Calculated properties

Within WC, InAl2GaAs2PSb [Pm] is found to have a volume of 25 Å³/atom. Ti3TaAl4 [C2/m] was studied in PET-OMAD-S (machine-learned potential), where its lowest optical phonon at the zone centre (negative if imaginary) equals 120.8 cm⁻¹. Cu2Co [P-3m1] was studied in PET-OMat-S (machine-learned potential), where its volume equals 11 Å³/atom. Within DFT-PBEsol, AlLiTe2O8 [C2/m] is found to have a volume of 13 Å³/atom. W2Hf2CN2 [Imm2] was studied in MACE-MPA-0 (machine-learned potential), where its energy of formation equals -0.8 eV/atom. Sn2SrBaS4 [P2/m] was studied in DFT-PBEsol, where its volume equals 27 Å³/atom. In experiments on SiC (3C, F-43m), the smallest direct gap is 6.0 eV (298 K). Within DFT-HSE06, SiC (silicon carbide) [I212121] is found to have a theoretical smallest direct gap of 0.165 eV. GaAl2CuLa [I4mm] (under biaxial strain of +1.5% in the (001) plane) was studied in DFT-r2SCAN, where its strain normal to the (001) plane equals -1.443 %. Within DFT-HSE06, Ir2Mo5Ti [P-4m2] (remark: doubtful: it includes the strain energy of another functional's geometry) is found to have an energy of formation of -0.2 eV/atom. Within DFT-r2SCAN, InGa4P2Bi3 [R3m] is found to have an energy of formation of -0.1 eV/atom. Within r2SCAN+rVV10, SnMnSr [P4/nmm] is found to have an energy of formation of -0.6 eV/atom. AlZn3Zr2 [Pmm2] was studied in DFT-PBEsol, where its energy of formation equals -0.4 eV/atom. Within DFT-r2SCAN, ZnSrBaAs2 [Cmc21] (remark: without LO-TO splitting) is found to have a top optical phonon of 187 cm-1. Within DFT-PBEsol, In6P2AsSb3 [P3m1] is found to have an elastic constant C44 of 19.10 GPa, a Poisson's ratio (Hill average) of 0.297, a Vickers hardness (empirical estimate) of 3.551 GPa, a longitudinal speed of sound in a polycrystal of 3.872 km/s, a transverse speed of sound in a polycrystal of 2.080 km/s and an elastic Debye temperature of 221.8 K. ScPdCuGe2 [I-4m2] was studied in LAK (remark: doubtful: it includes the strain energy of another functional's geometry), where its energy of formation equals -0.4 eV/atom. CdHg4SeTe4 [R3m] was studied in DFT-r2SCAN, where its lowest optical phonon at the zone centre (negative if imaginary) equals 15.39 cm⁻¹.